DFT results

Crystal & Space group & Method & Result \\
\hline
LaCuZn & Pnma & r²SCAN & cell volume per atom 21 Å³ per atom \\
Li$_3$CuU$_2$Se$_6$ & P-1 & HSE & theoretical band gap 2.0 eV \\
La3CoAl2O9 & P-3m1 & r2SCAN+U & number of 5d electrons per lanthanum atom in filled states 1.1; La 5d-band center vs. VBM (occupied states) -2.75 eV; number of 4f electrons per lanthanum atom in filled states 0.2; La 4f-band center vs. VBM (occupied states) -1.70 eV; number of 3d electrons per cobalt atom in filled states 7.1; Co 3d-band center vs. VBM (occupied states) -2.08 eV \\
Cu2BeSiS4 & I-42m & r²SCAN & modulus of elasticity in shear 45.5 GPa; Young's modulus E 117 GPa; negative ratio of transverse to axial strain 0.29; density 3.66 g/cm^3; modulus of hydrostatic compression 94.0 GPa; universal anisotropy 0.60 \\